Computed values

compound & space group & case & method & remark & result \\
\hline
α-quartz SiO$_2$ & #154 & beryllium on the silicon site (Be$_{\mathrm{Si}}$), charge -2, atom: Si with 4 O at 1.56 to 1.65 Å, 3.0 Å from the defect & HSE06 ΔSCF on r²SCAN geometries & such values missed their lab check; the frozen core may make Si's shifts 10 to 20% too large & core-level Si 2p binding-energy shift (relative to the perfect crystal) -2.63 eV \\
C–Os pair (neutral atoms, isolated) & - & lowest-energy electronic solution found, vs. two non-interacting atoms & scalar-relativistic r²SCAN & not checked against measurements & interaction energy (0.2 Å apart) 7204.8 eV; interaction energy (0.25 Å apart) 4405.9 eV; interaction energy (0.3 Å apart) 2876.0 eV; interaction energy (0.35 Å apart) 1938.4 eV; interaction energy (0.4 Å apart) 1339.6 eV; interaction energy (0.45 Å apart) 950.9 eV \\
gaseous Sc(NH2)3 & - & name: triamidoscandium & ωB97X-D3(BJ) & - & Hirshfeld charge on the Sc atom 0.76 e; Hirshfeld charge on each amido ligand -0.25 e \\
wurtzite GaN & P63mc & F on N's site next to a vacancy of Ga, charge +2, spin 3/2, about Cs symmetry, nucleus: Ga with 4 N at 1.93 to 1.94 Å, 1.93 Å from the atom with the most spin, mean of 2 alike, the higher in isotropic coupling's size of 2 such & HSE06 & a state with opposed spins is lower; the ground state is unsure; the isotropic part lacks core polarization & isotropic ⁶⁹Ga hyperfine coupling a -36.2 MHz; axial ⁶⁹Ga hyperfine coupling b (A∥ = a + 2b) -0.40 MHz \\
Al(C$_2$H$_5$)$_3$Cl/CoAl(110) with mixed Al/Co termination & - & - & rev-vdW-DF2 & this method missed its lab check & formation energy (against Al(s), CH4(g), HCl(g) and H2(g)) 1.56 eV \\
bare Ru(0001) & - & reaction HfCp(NMe2)3 → Hf(C5H5)(NMe2)2* + NMe2* (HfCp(NMe2)3 = (cyclopentadienyl)tris(dimethylamido)hafnium) at a full inhibitor layer of ethanethiol (bound by EtSH → C2H5S* + ½ H2; 6.3 per nm²), less one molecule per cell,, 1.57 nm² cell, gas at 10 Pa & transition-state theory on r²SCAN+rVV10 & not checked against measurements; from a constrained structure, not a true saddle; with estimated vibrations & log10 of the prefactor of the reaction from the adsorbed state in s⁻¹ (250 °C) 8.4; log10 of the rate constant of the reaction from the adsorbed state in s⁻¹ (250 °C) -35.7 \\
sapphire (Al$_2$O$_3$) & - & complex of interstitial hydrogen and magnesium on the aluminum site (H$_{\mathrm{i}}$–Mg$_{\mathrm{Al}}$), charge 0, C1 symmetry, local vibrational mode: the 3rd highest of 3, a bend or wag of H across its bond to O & HSE06 at r²SCAN's lattice & - & harmonic wavenumber 1035 cm-1 \\
Na–Xe pair (neutral atoms, isolated) & - & head-on impact, CM-frame energies, lowest electronic state obtained & scalar-relativistic LDA & not checked against measurements & distance of closest approach (at 1 eV) 2.369 Å; distance of closest approach (at 3 eV) 2.057 Å; distance of closest approach (at 10 eV) 1.700 Å; distance of closest approach (at 30 eV) 1.353 Å; distance of closest approach (at 100 eV) 1.013 Å; distance of closest approach (at 300 eV) 0.769 Å \\
pristine Mo(110) & - & tricarbonyl(trimethylenemethane)ruthenium adsorbed on a full inhibitor layer of butanal (bound by butanal → C4H7O* + ½ H2; 5.9 per nm²), 1.54 nm² supercell & r²SCAN+rVV10 & not checked against measurements & molecular adsorption energy (negative if bound) -0.49 eV \\
NbN & P-6m2 & Co on N's site, rich limits set by the pure elements or spontaneous vacancies, ignoring other compounds & r2SCAN & not checked against measurements & solution energy (Nb-rich, Co from bulk Co) 5.27 eV; solution energy (N-rich, Co from bulk Co) 7.93 eV \\
amorphous InGaZnO4 & - & In atom (with a share of the trapped electrons; neighbours O at 2.10, 2.31 and 2.43 Å; nearest metal Zn at 2.64 Å; 2.85 Å from the defect) at interstitial H (charge -1; as a hydroxyl; nearest metals Ga at 2.3 Å, Ga at 2.5 Å, Zn at 2.8 Å, In at 2.9 Å and In at 3.0 Å) & HSE06 ΔSCF on r²SCAN geometries & not checked against measurements; a learned potential made the glass; it may ionize in a larger cell; metals trap two of the electrons, and in HSE06 such forms are almost never as stable as charge +1; includes a lasting rearrangement of the glass; without the cell's charged background, about 0.2 eV higher per unit of positive charge & core-level In 3d binding-energy shift (relative to its element's mean in the defect-free film) -0.51 eV \\
orthorhombic (Pca2_1) Hf$_{0.5}$Zr$_{0.5}$O$_2$(001) ferroelectric capacitor with W(110) electrodes at zero bias & - & 8 cation planes thick, ordered alloy, bcc W strained to fit the film, abrupt single-domain model, polarization counted from cubic fluorite, with Nb in place of all the outermost cations and 1/2 O added for each outermost cation at its top interface & PBEsol on r²SCAN+rVV10 geometries & not checked against measurements & difference between the polarities in the two interfaces' mean electron barrier (polarized up minus down) -0.25 eV; energy difference between the polarities (polarized up minus down) -0.58 J/m² \\
a-Si$_3$N$_4$ surface bearing 4.3 NH$_2$ groups and 4.3 NH groups per nm² & - & reaction [C11H19O2]* + Mo(CO)6 → [C11H19O2]Mo(CO)5* + CO at a full inhibitor layer of 2,2,6,6-tetramethyl-3,5-heptanedione (enol) (bound by Hthd + NH2* → C11H19O2* + NH3; 1.7 per nm²), 1.16 nm² supercell, gas pressure 10 Pa & transition-state theory on r²SCAN+rVV10 & not checked against measurements; its edge-sharing tetrahedra may be unusually reactive; one patch of a glass that a learned potential made; the slab has a lower form; with estimated vibrations & log10 of the net rate per site in s⁻¹, ignoring competing reactions (150 °C) -19.9; log10 of the net rate per site in s⁻¹, ignoring competing reactions (250 °C) -16.1; log10 of the net rate per site in s⁻¹, ignoring competing reactions (350 °C) -13.6 \\
Y_Pd substitutional impurity in unsupported 2D penta-PdSe$_2$ & - & - & r²SCAN+rVV10 & not checked against measurements & formation energy when neutral (from hcp Y and fcc Pd) -2.17 eV \\
Mo on Nb's site in amorphous Ni60Nb40 & - & mean over sites & RPBE on r²SCAN geometries & not checked against measurements; a learned potential made the glass; only 2 sites gave a value & substitution energy (against bulk Mo and bulk Nb) 0.47 eV \\
bare Cu(111) surface & - & surface Cu atom (bonded to 9 Cu, and to Al of the adsorbate; level with the adsorbate-free surface's top heavy atom) beside reacted AlH3(NEtMe2) (split into C4H13AlN (on Cu) and H (on Cu)), adsorption density 1.14 nm⁻² & r²SCAN ΔSCF on r²SCAN+rVV10 geometries & its lab check passed, but had no case like this; other products may be lower & core-level Cu 2p3/2 binding energy (from the Fermi level, calibrated to one measured line) 932.66 eV; core-level Cu 2p3/2 binding-energy shift (relative to the substrate's own line) -0.14 eV; initial-state part of the Cu 2p3/2 shift (relative to the substrate's own line) -0.29 eV; final-state (screening) part of the Cu 2p3/2 shift (relative to the substrate's own line) 0.15 eV \\
H-Si(100) surface (2×1, 1 H on each dimer atom) & - & etch step (*Si)2(*SiH)SiBr + HCl(g) → (*Si)2SiBrCl + *SiH2 (HCl breaking the Si-Si dimer bond), 1.18 nm² surface cell & r²SCAN+rVV10 & not checked against measurements & reaction energy (from the separated reactants to the product) -0.63 eV \\
pair of identically oriented GaSe monolayers stacked as AbbA BccB & - & site order: bottom to top, uppercase = anion & r²SCAN+rVV10 & - & interlayer spacing between the facing atomic planes 3.304 Å; interlayer shear mode of rigid layers 13.0 cm-1; interlayer breathing mode of rigid layers 24.3 cm-1 \\
InSb & #216 & substitutional Ca on the In site at the (111) intrinsic stacking fault, charge q = -1, vs. the same site in the bulk on the polar fault's lower-energy side & HSE06 on r²SCAN geometries (VASP) & not checked against measurements; uncertain by about 0.005 eV from the potential step across the fault & site energy (0.5 Å from the fault's middle towards the cation face, in hexagonal stacking) -0.080 eV; site energy (3.3 Å from the fault's middle towards the anion face, in hexagonal stacking) -0.056 eV \\
isolated Sc atom on suspended single-layer h-BN containing a hexavacancy whose 6 edge atoms are each passivated by one H & - & transition state for permeation through the layer & r²SCAN+rVV10 & - & shortest Sc-N distance 2.44 Å; deformation energy of the sheet 2.51 eV \\
free-standing (0001) film of 4 cation layers cut from hexagonal (P-3m1) La2O3 & - & indexing cell 3.9 × 3.9 × 6.1 Å, biaxial strain: +2%, adsorbates: none & LDA on r²SCAN+rVV10 geometries & not checked against measurements & surface energy (mean of both faces, relative to the equally strained crystal) 1.05 J/m2; energy relative to the bulk hexagonal (P-3m1) phase without strain 501 meV per cation; energy of the equally strained crystal that it was cut from relative to the bulk hexagonal (P-3m1) phase without strain 46.4 meV per cation; magnitude of the difference between its faces' vacuum levels 0.00 eV \\
amorphous phase of In-Ga-Zn-O with 2:2:1 cation stoichiometry & - & In atom (bonded to 5 O; 2.67 Å from the defect) at interstitial H (charge -1; as a hydroxyl; nearest metals Zn at 2.4 Å, In at 2.7 Å, In at 2.8 Å, Ga at 2.9 Å and In at 3.1 Å) & r2SCAN & such values missed their lab check, which had only other elements; a learned potential made the glass; metals trap two of the electrons, and in HSE06 such forms are almost never as stable as charge +1 & quadrupole coupling C_Q of ¹¹⁵In -264 MHz; field-gradient asymmetry η 0.82 \\
amorphous Ta$_{60}$Si$_{15}$N$_{25}$ (a-Ta$_{60}$Si$_{15}$N$_{25}$) & - & quenched from the melt & PBEsol & a learned potential made the glass & typical distance from Si to the nearest Si 2.89 Å; typical distance from Si to the nearest N 3.14 Å; typical distance from Si to the nearest Ta 2.56 Å; typical distance from N to the nearest N 2.79 Å; typical distance from N to the nearest Ta 2.06 Å; typical distance from Ta to the nearest Ta 2.81 Å \\
gas-phase dissociation HfCl2(NEt2) → HfCl(NEt2) + Cl & - & - & B2GP-PLYP-D3(BJ)//ωB97X-D3(BJ) & not checked against measurements; the spin-orbit correction may lower a closed shell slightly too much & bond dissociation energy at 0 K 5.19 eV \\